According to r2SCAN shifted to the HSE06 gap + SOC, Cs2PbGeCl6 in Fm-3m has a long-wavelength index of refraction of 2.16, an electronic dielectric constant of 4.68, an index of refraction at 589 nm of 2.39, an optical absorption edge at 1 μm⁻¹ (direct transitions only) of 1.30 eV, a calculated absorption threshold measured from the band-gap energy of 0.14 eV and an optical absorption edge at 10 μm⁻¹ (direct transitions only) of 2.61 eV.

According to r2SCAN+rVV10, C16H20INO2 in P-1 has an E_hull of 164 meV/atom, an E_coh of 4.72 eV atom⁻¹, a density of 1.67 g cm⁻³ and a formation energy E_f calculated with spin–orbit coupling (SOC) of -0.167 eV atom⁻¹.